N5 Ta4 (I4/m, no. 87), one C atom captured by the Ta monovacancy, 1 N adjacent to C, host N shifted off the ideal sites, including the cost of creating the vacancy, reference states: diamond for C, pure Ta for the removed atom by DFT (r2SCAN) (remark: not checked against measurements; a site further from the vacancy may bind it more) => solution energy without ZPE correction 4.96 eV
Co interstitial in a-Al3O3N, q = +2 e, Fermi level in mid-gap, arithmetic mean over the global-minimum sites of the cells by DD-PBE0 on r2SCAN geometries (remark: not checked against measurements; a learned potential made the glass; the glass settled further in some cells) => insertion energy relative to an isolated Co atom -2.39 eV
In interstitial in a-HfO2, in the 0 charge state, mean over the most stable site of each cell by HSE06 on r2SCAN geometries (remark: not checked against measurements; a learned potential made the glass; charge or spin leaves the guest in some cells) => insertion energy relative to an isolated In atom 0.63 eV
purple gold (Fm-3m, no. 225), Os dopant on an Au site (OsAu), chemical potentials bounded by the elemental phases or spontaneous vacancy formation, competing compounds not considered by RPBE on r2SCAN geometries (remark: not checked against measurements) => heat of solution of bulk osmium at the Au-rich limit 0.36 eV, heat of solution of bulk osmium at the Al-rich limit -0.90 eV
Ru interstitial in a-MgAl2O4, q = +4 e, Fermi level in mid-gap, arithmetic mean over the global-minimum sites of the cells by r2SCAN+rVV10 on r2SCAN geometries (remark: not checked against measurements; a learned potential made the glass) => solution energy relative to bulk Ru 6.84 eV, insertion energy relative to an isolated Ru atom 0.16 eV
ScAl (Pm-3m), Hf on Al's site, rich limits set by the pure elements or spontaneous vacancies, ignoring other compounds by DFT (r2SCAN) (remark: not checked against measurements) => heat of solution of bulk hafnium at the Sc-rich limit -0.13 eV, heat of solution of bulk hafnium at the Al-rich limit 0.85 eV
amorphous Nb2O5, one H2O molecule, at one cell's lowest site, centred 2.37 Å from the nearest atom of the undisturbed glass, closest contact H to O 1.82 Å by rev-vdW-DF2 on r2SCAN+rVV10 geometries (remark: not checked against measurements; a learned potential made the glass; for the intact gas, which may also react with the glass) => incorporation energy relative to the isolated gas species (negative if bound) -0.76 eV
niobium trialuminide (I4/mmm, no. 139), Rh dopant on a Nb site (RhNb), chemical potentials bounded by the elemental phases or spontaneous vacancy formation, competing compounds not considered by optB86b-vdW on r2SCAN geometries (remark: not checked against measurements) => heat of solution of bulk rhodium at the Nb-rich limit 0.14 eV, heat of solution of bulk rhodium at the Al-rich limit -1.54 eV
Rh interstitial in a-Hf2Si2O5N2, q = -1 e, Fermi level in mid-gap, arithmetic mean over the global-minimum sites of the cells by DD-PBE0 on r2SCAN geometries (remark: not checked against measurements; a learned potential made the glass) => insertion energy relative to an isolated Rh atom -2.10 eV
tungsten monocarbide (P-6m2, no. 187), interstitial S atom (S_i), most stable configuration, S chemical potential from H2S (reactant) and H2 (product) by RPBE on rescaled r2SCAN geometries (remark: not checked against measurements) => solution energy without ZPE correction 6.21 eV, solution energy including r2SCAN zero-point energy 6.17 eV
zirconium disilicide (Cmcm, no. 63), Cu dopant on a Zr site (CuZr), chemical potentials bounded by the elemental phases or spontaneous vacancy formation, competing compounds not considered by DFT (r2SCAN) (remark: not checked against measurements) => heat of solution of bulk copper at the Zr-rich limit 3.31 eV, heat of solution of bulk copper at the Si-rich limit 1.72 eV
Pb interstitial in hydrogenated amorphous silicon nitride (a-SiN:H, 20 at.% H), q = +2 e, Fermi level in mid-gap, arithmetic mean over the global-minimum sites of the cells by DD-PBE0 on r2SCAN geometries (remark: not checked against measurements; the glass is a bond-switching model; the guest binds to a flaw of the glass in some cells) => insertion energy relative to an isolated Pb atom -0.51 eV
La interstitial in a-Zr2Al2O7, q = +3 e, Fermi level in mid-gap, arithmetic mean over the global-minimum sites of the cells by r2SCAN+rVV10 on r2SCAN geometries (remark: not checked against measurements; a learned potential made the glass) => solution energy relative to bulk La -4.84 eV, insertion energy relative to an isolated La atom -9.06 eV
nickel disilicide (Fm-3m, no. 225), Au dopant on a Ni site (AuNi), chemical potentials bounded by the elemental phases or spontaneous vacancy formation, competing compounds not considered by PBEsol on r2SCAN geometries (remark: not checked against measurements) => heat of solution of bulk gold at the Ni-rich limit 2.58 eV, heat of solution of bulk gold at the Si-rich limit 1.22 eV
C1 N1 Ti2 (I41/amd, no. 141), Y dopant on a Ti site (YTi), ordered alloy by DFT (r2SCAN) (remark: not checked against measurements) => Y impurity formation energy, referenced to bulk Y and bulk Ti 2.35 eV
tungsten silicide (I4/mmm, no. 139), Sc dopant on a Si site (ScSi) by RPBE on r2SCAN geometries (remark: not checked against measurements; may not be converged with the cell's size) => Sc impurity formation energy, referenced to bulk Sc and bulk Si 1.24 eV